When BaTiGe2O7 (space group C2, monoclinic) is calculated with r2SCAN shifted to the HSE06 gap, the RI at 589 nm (along b) is 1.95, the n(589 nm) at 18° from c is 1.98 and the n(589 nm) at 25° from the a axis is 2.00.

We ran r2SCAN shifted to the HSE06 gap on the calcium copper oxide Ca7Cu17O24 (space group Pm, monoclinic) and found that its n(589 nm) at 7° from the a axis is 1.99, its refractive index at 589 nm nearly normal to the ab plane is 2.29 and its RI at 589 nm (along b) is 3.42.